pristine Ag(111), Zn atom (in C2H5Zn; bonded to C, and to 3 Ag of the surface) of the adsorbed product of the step ZnEt2 → ZnEt* + Et*, adsorbed at an areal density of 0.87/nm² | r2SCAN+rVV10 (remark: the product may have lower forms) | Zn–C bond length 1.96 Å | min. Zn-Ag bond length (to surface) 2.62 Å | Zn-Ag bond length to surface (max) 2.65 Å | vertical distance above the highest heavy atom of the adsorbate-free surface 2.0 Å
reaction Zr(CH3)2(Cp)* → Zr(CH3)(Cp)* + CH3* on Si-terminated ZrSi2(021) (axes c < a < b) | harmonic transition-state theory on rev-vdW-DF2 (remark: this method missed its lab check on barriers) | log10 kf(200 °C) in s⁻¹ 9.9 | log10 kf(300 °C) in s⁻¹ 10.2 | log10 kf(400 °C) in s⁻¹ 10.4 | log10 of the reverse rate constant in s⁻¹ at 300 °C, per site at unit coverages 1.0
the gas-phase ligand exchange SnH(CH3)3 + BH3 → SnH2(CH3)2 + BH2CH3 | ωB97X-D3(BJ) | activation entropy at 298 K and 1 bar relative to the separated reactants on the singlet surface -144.5 J/(mol K) | ZPE correction to the singlet barrier height measured from the isolated reactants 13.3 kJ/mol
the reaction MoH2Cp2* + H* → MoH2(Cp)* + CpH* on Si-terminated tetragonal MoSi2(112) precovered with 7.3 H per nm², 1.65 nm² cell | RPBE//rev-vdW-DF2 (remark: the surface itself rearranges; the path may rise further; only an estimate, as no saddle converged) | activation energy relative to the separately adsorbed reactants 1.79 eV
OsAl (Pm-3m), Mo migration by the vacancy mechanism, starting from Mo on Os's site and a vacancy of Os, whose lowest pair has Mo moved to Al's site | PBEsol on r2SCAN geometries (remark: the same calculation in r2SCAN missed its lab check; an upper bound) | activation energy of diffusion at a fixed vacancy concentration 2.78 eV
hydrogen adatom on a single layer of TiS3 in vacuum, with no substrate | rev-vdW-DF2 (remark: depends on the cell's size; a carrier spreads over the cell; the same atoms are lower as another defect; not checked against measurements) | zero-charge defect formation energy, H2 gas reservoir 0.70 eV
bimolecular gas-phase exchange SnH3Cl + SiH4 → SnH4 + SiH3Cl | ωB97M-V//ωB97X-D3(BJ) (remark: not checked against measurements) | ΔH‡(298 K) relative to separated reactants on the singlet surface 154.5 kJ/mol
Si28B6P4O75 glass (a borophosphosilicate with Si, B and P in the atomic proportions 14:3:2), reaction Si-O + H2S → Si-SH + H-O of one molecule with one Si-O bond, for one representative 1.62 Å Si–O bond, attacked Si coordinated by 4 O, leaving O by 2 Si, Si–O–Si angle 143° | transition-state theory on r2SCAN+rVV10 (remark: not checked against measurements; the glass is a bond-switching model; rough, as the saddle's unstable mode wasn't resolved; no tunnelling or back reaction) | base-10 logarithm of the ZPE-inclusive rate prefactor in s⁻¹ at 900 °C 11.8
chlorinated monoclinic HfO2(-111), with 2.3 terminal Cl and 6.9 bridging Cl per nm², recoil ejection of O from the surface, kick along the outward normal to the O atom, which has 4 O-Hf bonds to the surface and lies 3.14 Å below the highest atom, 1.31 nm² cell at 0 K | RPBE on r2SCAN geometries (remark: not checked against measurements) | energy cost of removing a neutral oxygen atom with all atomic positions fixed 8.61 eV
AlH3 adsorbate on D0₂₃-type ZrAl3(110), Al termination | RPBE//rev-vdW-DF2 (remark: the same calculation in rev-vdW-DF2 missed its lab check on binding energies) | harmonic-oscillator adsorption free energy at 10 Pa, 200 °C -0.59 eV | harmonic-oscillator adsorption free energy at 10 Pa, 300 °C -0.35 eV | harmonic-oscillator adsorption free energy at 10 Pa, 400 °C -0.10 eV
ligand-exchange equilibrium [Sn(NH3)(H2O)4]²⁺ + NH3 ⇌ [Sn(NH3)2(H2O)2]²⁺ + 2 H2O in water | r2SCAN-D4/SMD//B3LYP-D4 with 12 explicit outer waters (remark: the same calculation in ωB97M-V/SMD missed its lab check; the method's mean absolute error on like measurements is 2.9 log units) | log10 K_assoc at T = 25 °C 3.3
CH3CCH* → CH2CCH* + H* on the Si/Ti-terminated C54-TiSi2(131) surface (lattice parameters a < b < c) | harmonic transition-state theory on optB88-vdW//rev-vdW-DF2 (remark: the same calculation in rev-vdW-DF2 missed its lab check on barriers) | log10 kf(200 °C) in s⁻¹ 5.6 | log10 kf(300 °C) in s⁻¹ 6.8 | log10 kf(400 °C) in s⁻¹ 7.7 | log10 of the reverse rate constant in s⁻¹ at 300 °C, per site at unit coverages 7.6 | common logarithm of the reaction probability per molecule striking the surface from the gas at 300 °C 0.0